At the DFT (PBEsol) level, a neutral As vacancy (site 1 of 2) in CdHg4As2I4 (P21) (44 atoms per supercell, pure elements as reference) shows a formation energy E_f of 1.80 eV.

According to PET-OMAD-S (machine-learned potential), a neutral C interstitial in Zn3GeSb4 (I-42m) (32-atom cell, from the pure elements) has a formation energy E_f of 2.54 eV.

At the r²SCAN+rVV10 level, a neutral Mo vacancy (site 2 of 4) in Mo4S2SeTe5 (P3m1) (36 atoms per supercell, pure elements as reference) (remark: doubtful: two programs disagree under rev-vdW-DF2) shows a formation energy E_f of 3.69 eV.

According to DFT-LDA, a neutral Ir vacancy (site 2 of 2) in Y2Ir4RhB4 (Fmmm) (33-atom cell, from the pure elements) (remark: doubtful: it includes the strain energy of another functional's geometry) has a formation energy E_f of 3.35 eV.